Crystal & Case & Theory & Remark & Site-projected s spin magnetisation (PAW sphere) [electrons] & p component of the local spin magnetization in the PAW sphere [electrons] & n_d↑ − n_d↓ in the atom's PAW sphere [electrons] \\
\hline
low-density amorphous InGaZnO4 (5.24 g/cm³) & In atom (neighbours O at 2.11, 2.14, 2.16, 2.17, 2.25 and 2.30 Å; nearest metal Zn at 3.06 Å; 2.96 Å from the defect) at interstitial H (charge 0; as H on metal; nearest metals Zn at 1.8 Å, In at 2.7 Å, In at 3.0 Å, Zn at 3.4 Å and Zn at 3.5 Å) & HSE06 on r²SCAN geometries & a learned potential made the glass; this form is never the stable one in HSE06 & -0.001 & -0.002 & 0.000 \\